Computed values

rhombohedral Al2Tb2Si3 in R-3m; r2SCAN meta-GGA (remark: 4f moments left out); magnetic moment 0.0 μB/atom
tetragonal Al3Mg8Cu4SiSe16 in P-42m; r2SCANh; magnetic moment 0.0 μB/atom
trigonal Al2MnCa2GeSi2 in P3m1; r2SCAN meta-GGA; magnetic moment 0.0 μB/atom
BiF3 in P63/mmc; r2SCAN+D4; magnetic moment 0.0 μB/atom